Computed values

AlCo2Ti2 in Immm by PBEsol+DMFT → largest persistent d-electron local moment in the paramagnet 0.122 μ_B, maximum equal-time d-shell moment 1.622 μ_B, mass enhancement factor 1.228
V2Pt3Zn in P4/mmm, +0.75% uniaxial strain along [001] by PBEsol+DMFT → largest persistent d-electron local moment in the paramagnet 0.399 μ_B, maximum equal-time d-shell moment 1.955 μ_B, mass enhancement factor 1.372
BaCaTi2O6 in R3 by PBEsol+DMFT → largest persistent d-electron local moment in the paramagnet 0.023 μ_B, maximum equal-time d-shell moment 1.174 μ_B
NiV5 in P2/m by PBEsol+DMFT → largest persistent d-electron local moment in the paramagnet 0.447 μ_B, maximum equal-time d-shell moment 1.965 μ_B, mass enhancement factor 1.375
Ru2CaGeAs in I4mm, +0.5% biaxial strain in the (100) plane by PBEsol+DMFT → largest persistent d-electron local moment in the paramagnet 0.091 μ_B, maximum equal-time d-shell moment 1.433 μ_B, mass enhancement factor 1.124
niobium(II) sulfide (NbS) in P-6m2, -2% biaxial strain in the (10-10) plane by PBEsol+DMFT → largest persistent d-electron local moment in the paramagnet 0.137 μ_B, maximum equal-time d-shell moment 1.714 μ_B, mass enhancement factor 1.112
Al2PdCuZr2 in C2/m by PBEsol+DMFT → largest persistent d-electron local moment in the paramagnet 0.021 μ_B, maximum equal-time d-shell moment 0.767 μ_B, mass enhancement factor 1.003
Sn2Mn2S3Te in Pm by PBEsol+DMFT → largest persistent d-electron local moment in the paramagnet 4.721 μ_B, maximum equal-time d-shell moment 4.751 μ_B
B19 RhMo by PBEsol+DMFT → largest persistent d-electron local moment in the paramagnet 0.102 μ_B, maximum equal-time d-shell moment 1.787 μ_B, mass enhancement factor 1.135
V2CP MAX phase in P63/mmc by PBEsol+DMFT → largest persistent d-electron local moment in the paramagnet 0.104 μ_B, maximum equal-time d-shell moment 1.762 μ_B, mass enhancement factor 1.185
infinite-layer CuSrO2 in P4/mmm, +3.6% uniaxial strain along [110] by PBEsol+DMFT → largest persistent d-electron local moment in the paramagnet 0.119 μ_B, maximum equal-time d-shell moment 0.721 μ_B, mass enhancement factor 1.405
KSrRhH6 in F-43m, +2% biaxial strain in the (110) plane by PBEsol+DMFT → largest persistent d-electron local moment in the paramagnet 0.000 μ_B, maximum equal-time d-shell moment 1.054 μ_B
titanium(III) nitride (TiN) in P63/mmc, started as wurtzite by PBEsol+DMFT → largest persistent d-electron local moment in the paramagnet 0.070 μ_B, maximum equal-time d-shell moment 1.436 μ_B, mass enhancement factor 1.170
ZnMn2Y in R3m by PBEsol+DMFT → largest persistent d-electron local moment in the paramagnet 0.505 μ_B, maximum equal-time d-shell moment 2.119 μ_B, mass enhancement factor 1.438
CuF3 in R-3c, +2.4% biaxial strain in the (10-10) plane by PBEsol+DMFT → largest persistent d-electron local moment in the paramagnet 1.786 μ_B, maximum equal-time d-shell moment 1.836 μ_B
In3Ni2ZnMg3 in P-62m by PBEsol+DMFT → largest persistent d-electron local moment in the paramagnet 0.017 μ_B, maximum equal-time d-shell moment 0.928 μ_B, mass enhancement factor 1.137